{"compound": "4H-silicon carbide", "system": "Cl-for-C substitution adjacent to a Mg-for-Si substitution (Cl_C–Mg_Si), 4H polytype, charge 0, spin 1/2, on the hexagonal site of C and the quasi-cubic site of Si, about C1 symmetry, nucleus: C with 4 Si at 1.88 to 1.90 Å, 4.39 Å from the atom with the most spin", "method": "HSE06", "smallest-magnitude principal value of the ¹³C hyperfine tensor [MHz]": 22.5, "A(¹³C) principal value (second largest in magnitude) [MHz]": 22.6, "largest-magnitude principal component of the carbon-13 HFC tensor [MHz]": 27.1, "core polarisation term of the ¹³C isotropic HFCC [MHz]": -1.04}
{"compound": "a-GeO2", "system": "reaction Ge-O + HCl → Ge-Cl + H-O of one molecule with one Ge-O bond, product state for one 1.75 Å Ge–O bond chosen for a low-energy transition state, attacked Ge bonded to 4 O, leaving O bonded to 2 Ge with a bond angle of 128°", "method": "r2SCAN+rVV10", "remark": "a learned potential made the glass", "d(Ge–O) between the attacked and leaving atoms [Å]": 3.68, "r(Ge_attacked–Cl_molecule) [Å]": 2.09, "d(Cl_molecule–H_transferred) [Å]": 4.08, "distance between the leaving O and the transferred H [Å]": 0.97}
{"compound": "amorphous GeSe", "system": "one H2 molecule, at one cell's bottleneck, centred 2.4 Å from the nearest atom of the undisturbed glass, closest contact H to Se 2.49 Å", "method": "transition-state theory on r2SCAN+rVV10", "remark": "not checked against measurements; a learned potential made the glass; the top is approximate, as no saddle converged; uncertain by an order of magnitude or more; a real film may be far more permeable", "log10 permeability coefficient (mol m⁻¹ s⁻¹ Pa⁻¹) for that cell at 25 °C, dilute gas": -19.0, "log10 permeability coefficient (mol m⁻¹ s⁻¹ Pa⁻¹) for that cell at 200 °C, dilute gas": -16.8, "log10 permeability coefficient (mol m⁻¹ s⁻¹ Pa⁻¹) for that cell at 400 °C, dilute gas": -15.6}
{"compound": "Sc at the Σ3 (112)[1-10] symmetric tilt grain boundary (coherent twin) in bcc Mo", "system": "substituting for Mo, 2.74 solute atoms per nm²", "method": "LAK + Landauer transport", "remark": "the same calculation in r2SCAN missed its lab check on pure metals' clean boundaries; the solute hardly binds there; the solute's site lies off the boundary plane; may not be converged", "solute-induced increase in specific grain boundary resistance [fΩ m²]": 0.192, "specific resistance [fΩ m²]": 0.868, "average reflection probability R [%]": 50.0, "Landauer conductance per unit area [×10¹⁵ S/m²]": 0.5761}
{"compound": "hexagonal boron nitride", "system": "Mg-for-B substitution adjacent to a N-on-B antisite defect (Mg_B–N_B), at the measured lattice, charge 0, spin 1/2, about C1 symmetry, nucleus: B with 3 N at 1.44 to 1.47 Å, 2.46 Å from the atom with the most spin", "method": "r2SCAN on HSE06 geometries", "remark": "in a test radical the isotropic part was over 25% off the all-electron value", "¹¹B isotropic HFCC [MHz]": 0.39, "b(¹¹B) (A∥ = a + 2b) [MHz]": 2.40}
{"compound": "vanadium disilicide", "space_group": "P6_222, No. 180", "system": "S_i diffusion, 3D diffusion, highest saddle, S kicking Si out of its site, S next to 2 V and 3 Si atoms", "method": "r2SCAN", "minimum S-V distance [Å]": 2.03, "minimum S-Si distance [Å]": 2.06, "distance between the S atom and the closest V site of the perfect lattice [Å]": 1.49, "sulfur hopping distance [Å]": 1.19}
{"compound": "α-cristobalite SiO2(101) with 4.9 single silanols per nm²", "system": "band of the antisymmetric C-H stretch of CH3 bonded to Ga (4 modes per cell) at the reacting site after the step Hf-O-H* + GaMe3 → Hf-O-GaMe2* + CH4 (earlier: HfCl4 binds at O-H and loses Cl as HCl, then H2O replaces the grafted group's Cl with OH, releasing HCl (three times)), 1.6 nm² cell", "method": "rev-vdW-DF2", "remark": "the product may have lower forms", "average interatomic distance in the bonds that stretch [Å]": 1.101}
{"compound": "reaction SiH3Cl* → SiH3* + Cl* on Si-terminated NiSi2(111) precovered with 7.8 CO per nm²", "system": "1.15 nm² of surface per periodic cell", "method": "rev-vdW-DF2", "remark": "the layer has a lower arrangement that the search missed; the surface itself rearranges; counts from the reactant's rearranged layer; the top may be too high, as its layer is in a higher form than the reactant's; the layer is metastable", "Si–Cl distance in the transition state, breaking bond [Å]": 2.31, "ν‡ (magnitude of the imaginary frequency, fixed slab) [cm⁻¹]": 237, "net adsorbate charge at the transition state from Bader analysis [e]": -0.13, "ZPE(TS) − ZPE(reactant state) [eV]": -0.03}
{"compound": "otherwise H-covered Si(110)", "system": "reaction SnH3* + H* → SnH2* + H2(g) (elimination from an adsorbed fragment; the group's H leaves with the other site's H) at two bonded surface atoms (Ge-SnH3 and Ge-H), 1.25 nm² cell", "method": "HSE06-D3(BJ)//r2SCAN+rVV10 with a ωB97M-V cluster correction", "remark": "not checked against measurements; the path's product lies well above the lowest", "energy of reaction including desorption of the gaseous product [eV]": 1.58, "energy change to the adsorbed products, before desorption [eV]": 1.46, "gaseous product desorption energy [eV]": 0.11}
{"compound": "m-ZrO2 (space group P21/c) with substitutional V at 6.25% of cation sites and N at 3.12% of anion sites", "system": "no applied stress, one SQS realization with cell contents Zr30V2O62N2", "method": "HSE06", "remark": "not checked against measurements", "shortest lattice parameter of the pseudocubic cell [Å]": 5.147, "intermediate pseudocubic lattice parameter [Å]": 5.165, "long-axis lattice parameter of the pseudocubic cell [Å]": 5.323}
{"compound": "aluminum nitride", "space_group": "P6_3mc, No. 186", "system": "cleavage along a (10-10) plane decorated with Fe interstitials, wurtzite phase, Fe areal density 1.62 nm⁻², i.e. 1 per 4 in-plane primitive cells, no net charge, cleavage between atomic layers separated by 1.79 Å, mixed Al/N termination on each side", "method": "r2SCAN+rVV10 on r2SCAN geometries", "remark": "not checked against measurements; may depend on the slab's thickness", "change in relaxed cleavage energy per iron atom (energy of segregation from the crystal to the cleaved surface, negative means embrittlement) [eV]": -4.63, "relative change in relaxed cleavage energy compared with the pristine crystal [%]": -22.9, "relaxed work of separation W_sep (both surfaces combined) [J/m2]": 4.04}
{"compound": "amorphous In-Ga oxide (In:Ga = 3:1)", "system": "hydroxyl's O at interstitial H (charge +1)", "method": "LAK ΔSCF on r2SCAN geometries", "remark": "a learned potential made the glass; without the cell's charged background, about 0.2 eV higher per unit of positive charge; some sites aren't minima in HSE06; some sites include a lasting rearrangement of the glass", "site-averaged O 1s CLS (33 sites, site BE minus mean O BE in the defect-free film) [eV]": 1.70, "minimum ΔEB(O 1s) over 33 sites, referenced to the mean for O in the defect-free film [eV]": 1.07, "O 1s chemical shift with respect to the average O 1s binding energy in the defect-free film, highest of 33 sites [eV]": 2.96, "mean core-level binding-energy shift ΔEB of O 1s (9 sites bonded to 2 In and 1 Ga, zero at the O average of the defect-free film) [eV]": 1.84, "average O 1s chemical shift for oxygen bonded to 3 In (17 sites, relative to the mean oxygen binding energy in the defect-free film) [eV]": 1.61, "mean core-level binding-energy shift ΔEB of O 1s (3 sites bonded to 1 In and 1 Ga, zero at the O average of the defect-free film) [eV]": 1.79}